DFT results

formula  space group  system  functional  result
TmP5  P21/m  at 600 K  r²SCAN  phonon thermal conductivity 3.7 W m⁻¹ K⁻¹; k_L (no isotope scattering) 3.7 W m⁻¹ K⁻¹; lattice thermal conductivity of a polycrystal with 100 nm grains 2.4 W m⁻¹ K⁻¹; phonon thermal diffusivity 1.8 mm²/s; C_V/V 1.99 MJ/(m³ K); heat-capacity-weighted phonon–phonon linewidth in per cent of frequency 2.2
SrMg2V2O8  I41cd  calculated at 600 K  r²SCAN  lattice contribution to the thermal conductivity parallel to a 1.3 W m⁻¹ K⁻¹; κ_L along b 1.3 W m⁻¹ K⁻¹; phonon thermal conductivity parallel to c 1.8 W m⁻¹ K⁻¹
SrMn3(PO4)3  Imma  calculated at 300 K  r²SCAN+U  phonon thermal conductivity 3.6 W m⁻¹ K⁻¹; k_L (no isotope scattering) 3.6 W m⁻¹ K⁻¹; lattice thermal conductivity of a polycrystal with 100 nm grains 2.6 W m⁻¹ K⁻¹; phonon thermal diffusivity 1.6 mm²/s; C_V/V 2.26 MJ/(m³ K); heat-capacity-weighted phonon–phonon linewidth in per cent of frequency 1.9
NaI3O8  P-4  calculated at 300 K  r²SCAN  phonon thermal conductivity 0.86 W m⁻¹ K⁻¹; k_L (no isotope scattering) 0.87 W m⁻¹ K⁻¹; lattice thermal conductivity of a polycrystal with 100 nm grains 0.80 W m⁻¹ K⁻¹; phonon thermal diffusivity 0.42 mm²/s; C_V/V 2.04 MJ/(m³ K); heat-capacity-weighted phonon–phonon linewidth in per cent of frequency 4.5
Sr2Cu2TeO6Br2  P21/c  calculated at 600 K  r²SCAN  lattice contribution to the thermal conductivity parallel to a 0.47 W m⁻¹ K⁻¹; κ_L along b 1.2 W m⁻¹ K⁻¹; phonon thermal conductivity parallel to c 0.85 W m⁻¹ K⁻¹
r-BS  R-3m  at 300 K  r²SCAN+rVV10  phonon thermal conductivity 160 W m⁻¹ K⁻¹; k_L (no isotope scattering) 170 W m⁻¹ K⁻¹; lattice thermal conductivity of a polycrystal with 100 nm grains 50 W m⁻¹ K⁻¹; phonon thermal diffusivity 82 mm²/s; C_V/V 1.91 MJ/(m³ K); heat-capacity-weighted phonon–phonon linewidth in per cent of frequency 0.24
Ca3CuIrO6  C2/c  calculated at 300 K  r²SCAN  phonon thermal conductivity 3.1 W m⁻¹ K⁻¹; k_L (no isotope scattering) 3.1 W m⁻¹ K⁻¹; lattice thermal conductivity of a polycrystal with 100 nm grains 2.5 W m⁻¹ K⁻¹; phonon thermal diffusivity 1.1 mm²/s; C_V/V 2.75 MJ/(m³ K); heat-capacity-weighted phonon–phonon linewidth in per cent of frequency 2.9
TlScS2  P63/mmc  calculated at 300 K  r²SCAN  lattice contribution to the thermal conductivity parallel to a 2.9 W m⁻¹ K⁻¹; κ_L along b 2.9 W m⁻¹ K⁻¹; phonon thermal conductivity parallel to c 1.2 W m⁻¹ K⁻¹
Ba2ZnRhO6  Fm-3m  calculated at 600 K  r²SCAN  phonon thermal conductivity 2.2 W m⁻¹ K⁻¹; k_L (no isotope scattering) 2.2 W m⁻¹ K⁻¹; lattice thermal conductivity of a polycrystal with 100 nm grains 1.9 W m⁻¹ K⁻¹; phonon thermal diffusivity 0.72 mm²/s; C_V/V 3.01 MJ/(m³ K); heat-capacity-weighted phonon–phonon linewidth in per cent of frequency 6.9
AgIn5Se8  P-42m  calculated at 300 K  r²SCAN+rVV10  lattice contribution to the thermal conductivity parallel to a 2.4 W m⁻¹ K⁻¹; κ_L along b 2.4 W m⁻¹ K⁻¹; phonon thermal conductivity parallel to c 0.91 W m⁻¹ K⁻¹
Ba3CeZrS6  R-3c  calculated at 600 K  r²SCAN+rVV10  phonon thermal conductivity 1.0 W m⁻¹ K⁻¹; k_L (no isotope scattering) 1.0 W m⁻¹ K⁻¹; lattice thermal conductivity of a polycrystal with 100 nm grains 0.85 W m⁻¹ K⁻¹; phonon thermal diffusivity 0.68 mm²/s; C_V/V 1.51 MJ/(m³ K); heat-capacity-weighted phonon–phonon linewidth in per cent of frequency 4.3
La4NS3Cl3  P63mc  calculated at 300 K  r²SCAN  lattice contribution to the thermal conductivity parallel to a 0.77 W m⁻¹ K⁻¹; κ_L along b 0.77 W m⁻¹ K⁻¹; phonon thermal conductivity parallel to c 1.2 W m⁻¹ K⁻¹
Ba2ScInS5  Cmc21  calculated at 600 K  r²SCAN+rVV10  lattice contribution to the thermal conductivity parallel to a 1.7 W m⁻¹ K⁻¹; κ_L along b 0.74 W m⁻¹ K⁻¹; phonon thermal conductivity parallel to c 0.98 W m⁻¹ K⁻¹
Zn2SeS  R3m  calculated at 300 K  r²SCAN  phonon thermal conductivity 18 W m⁻¹ K⁻¹; k_L (no isotope scattering) 19 W m⁻¹ K⁻¹; lattice thermal conductivity of a polycrystal with 100 nm grains 6.9 W m⁻¹ K⁻¹; phonon thermal diffusivity 9.7 mm²/s; C_V/V 1.82 MJ/(m³ K); heat-capacity-weighted phonon–phonon linewidth in per cent of frequency 1.5
LaSb5O12  R-3m  calculated at 600 K  r²SCAN  lattice contribution to the thermal conductivity parallel to a 3.3 W m⁻¹ K⁻¹; κ_L along b 3.3 W m⁻¹ K⁻¹; phonon thermal conductivity parallel to c 1.9 W m⁻¹ K⁻¹
TiGe2O6  C2/c  calculated at 600 K  r²SCAN  lattice contribution to the thermal conductivity parallel to a 1.6 W m⁻¹ K⁻¹; κ_L along b 1.6 W m⁻¹ K⁻¹; phonon thermal conductivity parallel to c 2.4 W m⁻¹ K⁻¹
CeMg2H7  P41212  calculated at 300 K  r²SCAN  lattice contribution to the thermal conductivity parallel to a 6.6 W m⁻¹ K⁻¹; κ_L along b 6.6 W m⁻¹ K⁻¹; phonon thermal conductivity parallel to c 5.2 W m⁻¹ K⁻¹
elpasolite Cs2NaYF6  Fm-3m  at 300 K  r²SCAN  phonon thermal conductivity 1.0 W m⁻¹ K⁻¹; k_L (no isotope scattering) 1.0 W m⁻¹ K⁻¹; lattice thermal conductivity of a polycrystal with 100 nm grains 0.91 W m⁻¹ K⁻¹; phonon thermal diffusivity 0.50 mm²/s; C_V/V 2.07 MJ/(m³ K); heat-capacity-weighted phonon–phonon linewidth in per cent of frequency 6.0
Bi2MgPdO6  P21/c  calculated at 300 K  r²SCAN  phonon thermal conductivity 3.4 W m⁻¹ K⁻¹; k_L (no isotope scattering) 3.4 W m⁻¹ K⁻¹; lattice thermal conductivity of a polycrystal with 100 nm grains 2.4 W m⁻¹ K⁻¹; phonon thermal diffusivity 1.3 mm²/s; C_V/V 2.70 MJ/(m³ K); heat-capacity-weighted phonon–phonon linewidth in per cent of frequency 3.3
LaMg2ZnP3  P63/mmc  calculated at 600 K  r²SCAN  lattice contribution to the thermal conductivity parallel to a 4.9 W m⁻¹ K⁻¹; κ_L along b 4.9 W m⁻¹ K⁻¹; phonon thermal conductivity parallel to c 2.0 W m⁻¹ K⁻¹
delafossite AgFeO2  R-3m  calculated at 600 K  r²SCAN+U  phonon thermal conductivity 8.5 W m⁻¹ K⁻¹; k_L (no isotope scattering) 8.6 W m⁻¹ K⁻¹; lattice thermal conductivity of a polycrystal with 100 nm grains 6.6 W m⁻¹ K⁻¹; phonon thermal diffusivity 2.7 mm²/s; C_V/V 3.14 MJ/(m³ K); heat-capacity-weighted phonon–phonon linewidth in per cent of frequency 4.4
Ga4GeSb2Te  I-42m  calculated at 600 K  r²SCAN+rVV10  phonon thermal conductivity 6.0 W m⁻¹ K⁻¹; k_L (no isotope scattering) 6.1 W m⁻¹ K⁻¹; lattice thermal conductivity of a polycrystal with 100 nm grains 3.4 W m⁻¹ K⁻¹; phonon thermal diffusivity 4.0 mm²/s; C_V/V 1.50 MJ/(m³ K); heat-capacity-weighted phonon–phonon linewidth in per cent of frequency 1.9
AgSc5Se8  F-43m  calculated at 600 K  r²SCAN+rVV10  phonon thermal conductivity 1.2 W m⁻¹ K⁻¹; k_L (no isotope scattering) 1.2 W m⁻¹ K⁻¹; lattice thermal conductivity of a polycrystal with 100 nm grains 0.93 W m⁻¹ K⁻¹; phonon thermal diffusivity 0.74 mm²/s; C_V/V 1.63 MJ/(m³ K); heat-capacity-weighted phonon–phonon linewidth in per cent of frequency 4.4
Cu2ZnSnSe3S  Cm  calculated at 300 K  r²SCAN  phonon thermal conductivity 6.8 W m⁻¹ K⁻¹; k_L (no isotope scattering) 6.9 W m⁻¹ K⁻¹; lattice thermal conductivity of a polycrystal with 100 nm grains 2.7 W m⁻¹ K⁻¹; phonon thermal diffusivity 3.9 mm²/s; C_V/V 1.76 MJ/(m³ K); heat-capacity-weighted phonon–phonon linewidth in per cent of frequency 2.7